Computed values

| Formula | Symmetry | Case | Method | N(E) within ~0.4 eV of EF [states/eV per atom] |
|---|---|---|---|---|
| HfVS4 | P-6m2 | no spin | DFT-PBEsol | 0.522 |
| RuCuAl2 | Amm2 | - | DFT-PBEsol | 0.335 |